Computed values

LaCrO3 (lanthanum orthochromite) [#62] by DFT (r2SCAN) -> thermal-conductivity-weighted median phonon mean free path at 300 K from r2SCAN BTE calculations 49.6 nm, four-phonon scattering fraction for heat-carrying modes at 300 K from the Boltzmann transport equation with r2SCAN 6.2 %
AsSe2 [C2] by r²SCAN+rVV10 -> thermal-conductivity-weighted median phonon mean free path at 300 K from r2SCAN BTE calculations 10.5 nm, four-phonon scattering fraction for heat-carrying modes at 300 K from the Boltzmann transport equation with r2SCAN 15.0 %
orthorhombic chromium(III) vanadate [#63] by DFT (r2SCAN) -> thermal-conductivity-weighted median phonon mean free path at 300 K from r2SCAN BTE calculations 74.2 nm, four-phonon scattering fraction for heat-carrying modes at 300 K from the Boltzmann transport equation with r2SCAN 3.0 %
PdMn5S8 [#216] by DFT (r2SCAN) -> thermal-conductivity-weighted median phonon mean free path at 300 K from r2SCAN BTE calculations 57.5 nm, four-phonon scattering fraction for heat-carrying modes at 300 K from the Boltzmann transport equation with r2SCAN 5.3 %
Gd4CaO7 [#2] by DFT (r2SCAN) -> thermal-conductivity-weighted median phonon mean free path at 300 K from r2SCAN BTE calculations 39.6 nm, four-phonon scattering fraction for heat-carrying modes at 300 K from the Boltzmann transport equation with r2SCAN 6.5 %, lattice thermal conductivity enhancement on isotopic purification at 300 K (r2SCAN) 0.24 %
PbCu2CdTe3Se [Cm] by r²SCAN+rVV10 -> thermal-conductivity-weighted median phonon mean free path at 300 K from r2SCAN BTE calculations 66.4 nm, relative weight of four-phonon processes in the scattering of heat-conducting phonons at 300 K from r2SCAN with van der Waals interactions 16.2 %
MnSb2Se4 [C2/m] by r²SCAN+rVV10 -> thermal-conductivity-weighted median phonon mean free path at 300 K from r2SCAN BTE calculations 12.4 nm, four-phonon scattering fraction for heat-carrying modes at 300 K from the Boltzmann transport equation with r2SCAN 8.0 %
Zn3Mo3N [#227] by DFT (r2SCAN) -> thermal-conductivity-weighted median phonon mean free path at 300 K from r2SCAN BTE calculations 46.6 nm, four-phonon scattering fraction for heat-carrying modes at 300 K from the Boltzmann transport equation with r2SCAN 5.0 %
Gd3BiO3 [C2/m] by DFT (r2SCAN) -> thermal-conductivity-weighted median phonon mean free path at 300 K from r2SCAN BTE calculations 26.7 nm, four-phonon scattering fraction for heat-carrying modes at 300 K from the Boltzmann transport equation with r2SCAN 9.5 %
VS [P63/mmc] by DFT (r2SCAN) -> thermal-conductivity-weighted median phonon mean free path at 300 K from r2SCAN BTE calculations 46.7 nm, four-phonon scattering fraction for heat-carrying modes at 300 K from the Boltzmann transport equation with r2SCAN 5.5 %, lattice thermal conductivity enhancement on isotopic purification at 300 K (r2SCAN) 0.47 %
Mn2CaP2 [#164] by DFT (r2SCAN) -> thermal-conductivity-weighted median phonon mean free path at 300 K from r2SCAN BTE calculations 67.6 nm, four-phonon scattering fraction for heat-carrying modes at 300 K from the Boltzmann transport equation with r2SCAN 4.2 %
CoCaSrN2 [#12] by DFT (r2SCAN) -> thermal-conductivity-weighted median phonon mean free path at 300 K from r2SCAN BTE calculations 19.1 nm, four-phonon scattering fraction for heat-carrying modes at 300 K from the Boltzmann transport equation with r2SCAN 6.7 %
Hf3CuN [Cmcm] by DFT (r2SCAN) -> thermal-conductivity-weighted median phonon mean free path at 300 K from r2SCAN BTE calculations 40.6 nm, four-phonon scattering fraction for heat-carrying modes at 300 K from the Boltzmann transport equation with r2SCAN 5.0 %
ScGeTe4 [Cmc21] by r²SCAN+rVV10 -> thermal-conductivity-weighted median phonon mean free path at 300 K from r2SCAN BTE calculations 18.3 nm, four-phonon scattering fraction for heat-carrying modes at 300 K from the Boltzmann transport equation with r2SCAN 9.8 %
Cd3HgO4 [#31] by DFT (r2SCAN) -> thermal-conductivity-weighted median phonon mean free path at 300 K from r2SCAN BTE calculations 4.4 nm, four-phonon scattering fraction for heat-carrying modes at 300 K from the Boltzmann transport equation with r2SCAN 23.1 %
SrGeN [#129] by DFT (r2SCAN) -> thermal-conductivity-weighted median phonon mean free path at 300 K from r2SCAN BTE calculations 7.4 nm, four-phonon scattering fraction for heat-carrying modes at 300 K from the Boltzmann transport equation with r2SCAN 19.0 %